DFT results

Nb2WMoSe8 (Pmm2) by rev-vdW-DF2 -> cell volume per atom 21.2 Å³ per atom
ordered Hf0.5Zr0.5GeSe4 (C222), at 4 GPa by CHGNet 0.3.0 (machine-learned potential) -> cell volume per atom 22.8 Å³ per atom